First-principles data

When Pd(100)/NiO/NiO/NiO (ε = +2%) is calculated with PBE+U, the work function Φ is 3.90 eV, the ΔE_ordering is 89.9 meV, the thin-film stress is -15.0 N/m and the separation work is 0.849 J m⁻². When the 1.2% compressively strained Mo(100)–MgO–MnO stack is calculated with our DFT code (PBE), the work function Φ is 2.62 eV, the ΔE_ordering is 65.6 meV, the thin-film stress is 2.26 N/m and the separation work is 2.12 J m⁻². We ran VASP (PBE+U) on Pd(100)|MgO|NiO|MgO at +1% strain and found that its work function Φ is 3.35 eV, its ΔE_ordering is 73.3 meV and its separation work is 0.705 J m⁻². We ran our DFT code (PBE) on the 1.2% compressively strained Mo(100)–CaO–MnO stack and found that its work function Φ is 3.07 eV, its ΔE_ordering is 56.5 meV, its thin-film stress is -8.10 N/m and its separation work is 1.56 J m⁻². When platinum (100) coated with MgO, then NiO, then MgO at a strain of +2% is calculated with our DFT code (PBE), the work function Φ is 3.35 eV, the ΔE_ordering is 191 meV, the thin-film stress is -7.70 N/m and the separation work is 1.12 J m⁻². We ran our DFT code (r²SCAN) on NiO/NiO/MgO/Au(100) at −1.5% strain and found that its work function Φ is 4.18 eV, its ΔE_ordering is 118 meV, its thin-film stress is -0.860 N/m and its separation work is 0.653 J m⁻². We ran PBE+U on Mo(100)/CaO/MnO/MgO under 0.3% compressive strain and found that its work function Φ is 2.47 eV, its ΔE_ordering is 34.8 meV, its thin-film stress is -5.04 N/m and its separation work is 1.60 J m⁻². When Ag(100)|NiO|MgO at −0.95% strain is calculated with our DFT code (PBE), the work function Φ is 3.56 eV, the ΔE_ordering is 146 meV, the thin-film stress is 0.427 N/m and the separation work is 0.852 J m⁻². We ran VASP (PBE+U) on Au(100)|NiO|NiO|MnO at +0.6% strain and found that its work function Φ is 3.34 eV, its ΔE_ordering is 49.8 meV and its separation work is 0.402 J m⁻². When the −1%-strained Ir/Ni₁/Co₂/Pd₁/Au₁ heterostructure is calculated with spin-polarised PBEsol, the work function Φ is 5.25 eV. We ran VASP (PBE+U) on Ag(100)|NiO|NiO at −0.3% strain and found that its work function Φ is 3.51 eV, its ΔE_ordering is 44.7 meV and its separation work is 0.431 J m⁻². When rhombohedral Sc₄C₂PI (R3̄m) is calculated with r²SCAN+rVV10, for its lowest face, the work function is 4.15 eV. When the Ru/Co₃/Cu₁/Ag₁ stack under +0.5% strain is calculated with spin-polarised PBEsol, the work function Φ is 4.61 eV and the work of separation of the capping layer is 3.80 J m⁻². When Ir/Co3/Cu1/Ag1 at −1.5% strain is calculated with Quantum ESPRESSO (ultrasoft), the work function Φ is 4.65 eV and the work of separation of the capping layer is 3.85 J m⁻². We ran VASP (PBE+U) on NiO/ZnO/Ag(100) under 2% tensile strain and found that its work function Φ is 3.92 eV, its ΔE_ordering is 37.3 meV, its thin-film stress is 4.19 N/m and its separation work is 0.326 J m⁻². When the Cu/Co₁/Ni₃/Co₁/Rh₁/Ag₁/Zn₁ stack under +2% strain is calculated with Quantum ESPRESSO (ultrasoft), the work function Φ is 4.63 eV. When the Ir/Co₂/Re₁/Ag₂ stack under +0.5% strain is calculated with Quantum ESPRESSO (ultrasoft), the work function Φ is 4.72 eV and the work of separation of the capping layer is 6.13 J m⁻². When the −1%-strained Ir/Ni₁/Co₂/Ir₁/Au₁ heterostructure is calculated with spin-polarised PBEsol, the work function Φ is 5.46 eV and the work of separation of the capping layer is 6.01 J m⁻².